Calculated properties

Q: What does HSE06 give for the tin-lithium pair (Sn_{Si}–Li_{i}) in Si-I (remark: shallow levels aren't counted)?
A: The only stable charge state is 1 e.

Q: What does HSE06 give for the tin-tin pair (Sn_{Ga}–Sn_{In}) in ZnGaInO4 (P2/m, #10) (compositionally ordered alloy) (remark: shallow levels aren't counted)?
A: The only stable charge state is 2 e.

Q: What does HSE06 give for the boron-hydrogen pair (B_{Ga}–H_{i}) in wurtzite GaN (P6_3mc, #186) (remark: shallow levels aren't counted)?
A: The only stable charge state is 1 e.

Q: What does HSE06 give for the boron-antimony pair (B_{Si}–Sb_{Si}) in zinc-blende SiGe (compositionally ordered alloy) (remark: shallow levels aren't counted)?
A: The only stable charge state is 0 e.

Q: What does HSE06 give for the indium-silicon pair (In_{Ga}–Si_{Ga}) in zinc-blende GaAs (remark: shallow levels aren't counted)?
A: The only stable charge state is 1 e.

Q: What does HSE06 give for the gallium-silicon pair (Ga_{Ge}–Si_{Ge}) in diamond-cubic Ge (Fd-3m, #227) (remark: shallow levels aren't counted)?
A: The only stable charge state is -1 e.

Task: estimate the HSE06 result for S on O's site next to interstitial Zn in wurtzite ZnO (P63mc) (remark: shallow levels aren't counted).
Answer: only stable charge state 2 e

Q: What does HSE06 give for the nitrogen-sulfur pair (N_{P}–S_{P}) in zinc-blende InP (remark: shallow levels aren't counted)?
A: The only stable charge state is 1 e.